Computed values

4H-silicon carbide [P6$_3$mc], phosphorus-on-carbon substitution complexed with a phosphorus-on-silicon substitution, 4H structure, net charge 0, Cs-symmetric geometry / PBEsol at r²SCAN's lattice / mean separation of the defect's phosphorus atom from 3 neighbouring carbon atoms 1.813 Å